Crystal & Symmetry & Case & Functional & Remark & Result \\
\hline
ZrCoC (zirconium cobalt carbide) & P6̄2m, no. 189 & - & GGA-PBEsol & - & shear sound speed (polycrystalline) 3.484 km/s; Debye temperature from elastic wave velocities 521.9 K \\
intermetallic CaMg₈Rh₄ & C2/m, no. 12 & - & r²SCAN & - & lattice constant a 10.79 Å; cell length b 9.115 Å; length of lattice vector c 5.774 Å \\
Y6As5Bi & C2/m & (010) surface, 12.4 Å film & HSE & - & computed bandgap energy 0.00 eV \\
MgGa₂Te₄ (magnesium gallium telluride) & I4̄2m, no. 121 & (101)-oriented surface, 16.1 Å thick layer & OFR2 & doubtful: it includes the strain energy of another functional's geometry & γ_surf 0.35 J/m² \\
BaTiH₄ (barium titanium hydride) & R3̄m, no. 166 & (112̄0)-oriented surface, 3.4 Å thick layer & HSE12s & doubtful & electron affinity (EA) 1.50 eV \\
ZrTi₃Co₄Ge₄ (zirconium titanium cobalt germanide) & Pm, no. 6 & - & PET-OMat-S (machine-learned potential) & - & isotropic shear modulus μ (Hill approximation) 74.04 GPa; Hill-averaged Young's modulus 191.3 GPa; highest Γ-point phonon frequency of the simulation cell 301.3 1/cm; mixing enthalpy with respect to Pnma ZrCoGe and Pnma TiCoGe 8.184 meV/atom; Hill-averaged Poisson ratio 0.292; longitudinal sound speed in the polycrystalline material 5.856 km/s \\
Sc10Ag8SnSi & I4/mmm & - & r2SCAN+SOC & - & density of states within about 0.4 eV of the Fermi energy 0.879 states/eV per atom \\
intermetallic Au₄Ag₄Sn & I4/mmm, no. 139 & - & LDA & - & density of states within about 0.4 eV of the Fermi energy 0.288 states/eV per atom \\
intermetallic Ru₃Pt₅ & P4/mmm, no. 123 & (110)-oriented surface, 7.7 Å thick layer & r²SCAN & - & γ_surf 2.45 J/m² \\
PdNb₂S₂Se₄ & C2/m, no. 12 & neutral Se vacancy (V_Se) (next to 2 Nb and 1 Pd), cell size N_atoms = 27 & r2SCAN+rVV10 & - & density of states within about 0.4 eV of the Fermi energy 0.330 states/eV per atom \\
Ba₂Se₃ (barium selenide) & Cmc2₁, no. 36 & (010)-oriented surface, 17.6 Å thick layer & HSE & doubtful: it includes the strain energy of another functional's geometry & γ_surf 0.29 J/m² \\
TlBr (thallium bromide) & P6₃/mmc, no. 194 & (112̄0)-oriented surface, 11.2 Å thick layer & r²SCAN & - & γ_surf 0.16 J/m² \\
Ga₆P₅As & P31m, no. 157 & substitutional N impurity at the P site (N_P) (site 1 of 2), site fraction 1/15 & PET-MAD-S 1.6 (machine-learned potential) & - & ΔE_sub 1.12 eV \\
MgTl₂MnF₆ (magnesium thallium manganese fluoride) & Fm3̄m, no. 225 & substitutional Cl impurity at the F site (Cl_F), site fraction 1/18 & vdW-DF2 & doubtful: it includes the strain energy of another functional's geometry & ΔE_sub 2.67 eV \\
MgNd2TiO6 & P21/c & - & BEEF-vdW & - & magnetic moment per atom 0.60 Bohr magnetons per atom \\
MgB4 & Pnma & (001) surface, 7.4 Å film & SCAN+rVV10 & - & electron affinity (EA) 3.72 eV \\